Within HSE06, wurtzite-derived Mg₂SbN₃(110) (5.1 Å thick layer) is found to have a calculated VBM–CBM gap of 1.93 eV. Within HSE06, CsSnSb(112̄0) [P6₃mc, no. 186] (9.0 Å thick layer) is found to have a calculated VBM–CBM gap of 0.96 eV. Au₅Ag₆Cu [Immm, no. 71] was studied in GGA-PBEsol, where its calculated VBM–CBM gap equals 0.00 eV. Within HSE06, the (110) surface of PtIn5 [I4/mcm] (7.0 Å film) is found to have a calculated VBM–CBM gap of 0.00 eV. Within HSE06, P₂WO₈ [P3̄m1, no. 164] is found to have a calculated VBM–CBM gap of 3.09 eV. Within PBEsol+D3(BJ), Ga₆Se₅S [Cm, no. 8] is found to have a calculated VBM–CBM gap of 0.97 eV. KPF₆(112̄0) [R3̄, no. 148] (3.7 Å thick layer) was studied in HSE06, where its calculated VBM–CBM gap equals 9.34 eV. In the lab, bulk ZnAs2 (P21/c) shows a band gap of 0.9 eV (298 K). Within HSE12, ZnAs₂(001) [P2₁/c, no. 14] (11.7 Å thick layer) is found to have a calculated VBM–CBM gap of 0.90 eV. Ti₂TaAl₃ [Cmmm, no. 65] was studied in GGA-PBEsol, where its calculated VBM–CBM gap equals 0.00 eV. The (001) surface of NbMo2 [I4/mmm] (4.8 Å film) was studied in LDA, where its calculated VBM–CBM gap equals 0.00 eV. Within HSE06, Ba₂HgAsBi(100) [Cmc2₁, no. 36] (7.2 Å thick layer) is found to have a calculated VBM–CBM gap of 1.16 eV. Within PBE0, PbSnTe₂ [P2₁/m, no. 11] is found to have a calculated VBM–CBM gap of 1.21 eV.